Computed values

Li2HgSnTe4 (I-4)
functional: at 0 K, r²SCAN+rVV10
largest clamped electro-optic coefficient: 11.54 pm/V
largest product of refractive index cubed and clamped Pockels coefficient: 229.0 pm/V
n³r^S/ε in the optimum orientation (ε ∥ applied field): 19.46 pm/V

brownmillerite Al2Ca2O5
functional: at 0 K, r²SCAN
largest clamped electro-optic coefficient: 1.11 pm/V
maximum clamped electro-optic figure of merit n³r: 6.3 pm/V
largest clamped electro-optic figure of merit n³r/ε with ε along the field: 0.44 pm/V

KCdN3O6 (No. 146)
functional: at 0 K, r²SCAN
largest clamped electro-optic coefficient: 3.37 pm/V
largest product of refractive index cubed and clamped Pockels coefficient: 15.1 pm/V
n³r^S/ε in the optimum orientation (ε ∥ applied field): 2.08 pm/V

LiAsP2O7 (No. 4)
functional: at 0 K, PBEsol
largest clamped electro-optic coefficient: 13.14 pm/V
largest product of refractive index cubed and clamped Pockels coefficient: 67.7 pm/V
largest clamped electro-optic figure of merit n³r/ε with ε along the field: 7.90 pm/V

CsBO3H2 (No. 100)
functional: at 0 K, r²SCAN
largest clamped electro-optic coefficient: 0.99 pm/V
maximum clamped electro-optic figure of merit n³r: 3.7 pm/V
largest clamped electro-optic figure of merit n³r/ε with ε along the field: 0.66 pm/V

Li2TiS3 (Imm2)
functional: at 0 K, r²SCAN+rVV10
largest clamped electro-optic coefficient: 23.88 pm/V
maximum clamped electro-optic figure of merit n³r: 635.6 pm/V
largest clamped electro-optic figure of merit n³r/ε with ε along the field: 21.34 pm/V

TiZr2Ca3O9 (No. 158)
functional: at 0 K, r²SCAN
largest clamped electro-optic coefficient: 15.89 pm/V
maximum clamped electro-optic figure of merit n³r: 142.7 pm/V
largest clamped electro-optic figure of merit n³r/ε with ε along the field: 4.96 pm/V

TiCaOF4 (No. 9)
functional: at 0 K, r²SCAN
largest clamped electro-optic coefficient: 29.58 pm/V
largest product of refractive index cubed and clamped Pockels coefficient: 161.3 pm/V
n³r^S/ε in the optimum orientation (ε ∥ applied field): 14.82 pm/V